Crystal; Case; Method; Remark; C_Q(⁷¹Ga) [MHz]
low-density amorphous InGaZnO4 (5.24 g/cm³); Ga atom (bonded to 4 O at 1.82 to 1.90 Å), quenched, defect-free, sample ID 1; HSE06 on r²SCAN geometries; "such values missed their lab check; a learned potential made the glass; the sign means little, as η is near 1"; -11.3